Cs2TeCl4Br2 (space group I4/mmm, #139), (100) face, 11.3 Å thin film
functional: HSE06
average nearest-neighbor distance ⟨dNN⟩: 2.830 Å
film thickness t from the outermost nuclear positions: 11.25 Å
shortest interatomic distance d_min: 2.498 Å

AgBSe2, nanosheet
functional: r2SCAN+D3(BJ)
electron affinity: 3.95 eV

Ba3SrTa2O9 (space group P63/m)
functional: DD-r2SCANH
calculated width of the largest electronic gap close to EF: 6.790 eV
calculated energy of the lowest unoccupied state relative to the highest occupied state: 6.790 eV

Al3Ga2Mg2 (space group C2/m, #12), (001) face, 13.3 Å thin film
functional: HSE06
remark: doubtful: it includes the strain energy of another functional's geometry
surface energy per unit area: 0.77 J m⁻²

Ba8Sb3AsH4 (space group I4mm, #107)
functional: mBJ
directionally averaged hole effective mass (harmonic mean): 0.464 m0

Al7P2As3Sb2 (space group R3m, #160), neutral Al-site vacancy (V_Al) (site 4 of 7), supercell of 56 atoms
functional: r2SCAN
mean outward relaxation of the nearest neighbours around the defect: -0.009 Å
maximum host-atom displacement: 0.189 Å

Cu2SrO3 (space group Pmmn, #59), Br replacing O (Br_O) (6-fold site), site fraction 1/24
functional: HSE06
density of states N(E) averaged over approximately EF ± 0.4 eV: 0.244 states/eV per atom

ordered GaP0.5As0.25Sb0.25 (space group P-4m2, #115), neutral As-on-Ga antisite defect (As_Ga) (next to 2 P and 2 Sb), 32 atoms per supercell, pure elements as reference
functional: r2SCAN+D3(BJ)-ATM+SOC
remark: doubtful: it includes the strain energy of another functional's geometry
energy of formation: 2.09 eV

Y8Sb3Te4 (space group C2/m, #12), S replacing Te (S_Te) (site 3 of 3), site fraction 1/8
functional: r2SCAN
substitution energy E_sub: -1.27 eV

Ba4AsBr5 (space group Immm, #71), (100) face, 7.3 Å thin film
functional: r2SCAN
calculated band-gap energy: 0.00 eV

Mo2W3V3 (space group Immm, #71), (100) face, 7.7 Å thin film
functional: r2SCAN+rVV10+SOC
density of states N(E) averaged over approximately EF ± 0.2 eV: 0.917 states/eV per atom

VNiGe (space group Pnma), (010) surface, 3.6 Å film
functional: PBEsol
calculated band-gap energy: 0.00 eV

ZrGe (space group Pnma, #62), Ga replacing Ge (Ga_Ge), site fraction 1/16
functional: PBEsol
density of states N(E) averaged over approximately EF ± 0.4 eV: 0.335 states/eV per atom

BiIn3Ba (space group I4mm, #107), (100) face, 9.8 Å thin film
functional: HISS
calculated band-gap energy: 0.00 eV

GaMgAs (space group C2, #5), (100) face, 7.4 Å thin film
functional: LDA
remark: doubtful: it includes the strain energy of another functional's geometry
surface energy per unit area: 0.65 J m⁻²

CuScSe2 (space group P3m1, #156)
functional: MACE-MPA-0 (machine-learned potential)
K0: 66 GPa

SnRuCa (space group P4/nmm, #129), (100) face, 6.8 Å thin film
functional: HSE06
vacuum work function: 3.58 eV

PtLaSbO6 (space group P312, #149), neutral Pt-site vacancy (V_Pt), supercell of 54 atoms
functional: r2SCAN+D3(BJ)
calculated width of the largest electronic gap close to EF: 2.667 eV
calculated energy of the lowest unoccupied state relative to the highest occupied state: 0.000 eV

SnAl3Nb12 (space group Pmmm, #47), neutral Al-on-Nb antisite defect (Al_Nb) (site 2 of 5), supercell of 32 atoms
functional: PBEsol
density of states N(E) averaged over approximately EF ± 0.4 eV: 1.036 states/eV per atom

Zn2PAt (space group I-42d, #122), (110) face, 6.3 Å thin film
functional: mBEEF
remark: doubtful: it includes the strain energy of another functional's geometry
surface energy per unit area: 0.36 J m⁻²

SrBa2Cl6 (space group P-62m, #189)
functional: PET-OMat-S (machine-learned potential)
elastic stiffness constant C44: 16.56 GPa
polycrystalline Poisson's ratio ν (Hill average): 0.314

In2Sn3S7 (space group P21/m), neutral Sn vacancy (site 2 of 3), 48-atom cell
functional: DD-RSH-CAM
calculated width of the largest electronic gap close to EF: 0.800 eV
calculated energy of the lowest unoccupied state relative to the highest occupied state: 0.800 eV

ZnVSrF6 (space group P312, #149), (11-20) face, 10.8 Å thin film
functional: PBEsol
magnetization M: 0.33 μB per atom

Rh6LaSi3Sb (space group P-6m2, #187), Pb replacing Si (Pb_Si), site fraction 1/9
functional: PBEsol
substitution energy E_sub: 2.23 eV